DFT results

Al2O3 film on a cation-terminated (001) In0.5Ga0.5As substrate, O atom (bonded to 4 Al at 1.77 to 2.15 Å; 4.8 Å from the defect's centre; 5.0 Å into the amorphous Al2O3 from the interface) at an O vacancy (charge +2; 0.8 Å into the amorphous Al2O3 from the interface) in a stack by HSE06 ΔSCF (remark: atoms' shifts narrowly missed their lab check; one small model of the interface; the alloy is an ordered stand-in; atoms move off their sites) -> O 1s core-electron binding energy shift (ΔCEBE), zeroed at the interior average of the amorphous Al2O3 film without the defect 1.16 eV
H interstitial close to the Ge(001)/GeO2 interface, 5.0 Å into the amorphous GeO2 from interface 1, bonded to 1 O at charge +1, bonded to 1 O at charge -1 by DFT (r2SCAN) (remark: one site in one model; a metastable level in HSE06; the H stays a proton, with its electrons on the stack's own atoms; not converged with the cell's size; its depth differs with its charge; the same calculation in HSE06 missed its lab check) -> +1/0 CTL with respect to the VBM of Ge 0.15 eV